Simulation summary

formula; symmetry; system; theory; remark; result; experiment
Ti2Mn3Au; P63/mmc, #194; -; HSE06; -; average DOS within approximately ±0.4 eV of the Fermi level 0.486 states/eV per atom; -
HfFe2Pd9; P4/mmm, #123; under biaxial strain of +2% in the (110) plane, other dimensions fixed; HSE06; -; "average DOS within approximately ±0.4 eV of the Fermi level 0.325 states/eV per atom; near-EF spin polarization -16.16 %; largest local magnetic moment (spin contribution) 3.914 μ_B"; -
ordered HfTaS2.5Se1.5; P3m1, #156; at 3 GPa; LDA; -; average DOS within approximately ±0.4 eV of the Fermi level 0.355 states/eV per atom; -
Mg2V3O8; C2/m, #12; -3% biaxial strain parallel to (001); WC; -; "average DOS within approximately ±0.4 eV of the Fermi level 0.311 states/eV per atom; near-EF spin polarization 49.50 %; largest local magnetic moment (spin contribution) 0.734 μ_B"; -
TaRuCu3Pt; R3m; -; BLYP; -; average DOS within approximately ±0.4 eV of the Fermi level 0.806 states/eV per atom; -
V4SeTe7; P3m1; -; LDA; -; "average DOS within approximately ±0.4 eV of the Fermi level 0.680 states/eV per atom; near-EF spin polarization -12.22 %; largest local magnetic moment (spin contribution) 0.772 μ_B"; -
ZrPt5Co2; I4/mmm, #139; ferromagnetic (100) planes stacked antiferromagnetically; r2SCAN; -; "average DOS within approximately ±0.4 eV of the Fermi level 0.529 states/eV per atom; largest local magnetic moment (spin contribution) 2.182 μ_B; relative energy (reference: run with ferromagnetic initial moments) 70.67 meV per Co atom"; -
triiron silicide (Fe3Si); Fm-3m, #225; ferromagnetic (110) planes stacked antiferromagnetically; rev-vdW-DF2; -; "average DOS within approximately ±0.4 eV of the Fermi level 1.185 states/eV per atom; largest local magnetic moment (spin contribution) 2.576 μ_B"; Fe3Si (DO3, Fm-3m): ordered moment 2.2 μB (for Fe, Fe [B] site, 8 Fe neighbours)
LaNi3PtGa6; Amm2; -; r2SCAN-L; -; average DOS within approximately ±0.4 eV of the Fermi level 0.408 states/eV per atom; -
Al7Ni5; Pmm2; -; N12; -; average DOS within approximately ±0.4 eV of the Fermi level 0.447 states/eV per atom; -
YBa2Ag3O6; P4/mmm; at 16 GPa; HSE06; -; average DOS within approximately ±0.4 eV of the Fermi level 0.074 states/eV per atom; -
Ti2WSi3C6; P3m1, #156; -; PBEsol; -; average DOS within approximately ±0.4 eV of the Fermi level 0.241 states/eV per atom; -
SiPtGe; Pnma; -; LAK; -; average DOS within approximately ±0.4 eV of the Fermi level 0.384 states/eV per atom; -
TaNbSe; Imma, #74; -; mTASK; -; average DOS within approximately ±0.4 eV of the Fermi level 0.484 states/eV per atom; -
GaAlNSb; Pm, #6; -; HSE06; -; average DOS within approximately ±0.4 eV of the Fermi level 0.127 states/eV per atom; -
C4N5Se3; P-1, #2; under biaxial strain of +2% in the (001) plane, other dimensions fixed; rVV10; doubtful: the average over energy may be far from the value at the Fermi level itself, and can even change the other way; average DOS within approximately ±0.4 eV of the Fermi level 0.197 states/eV per atom; -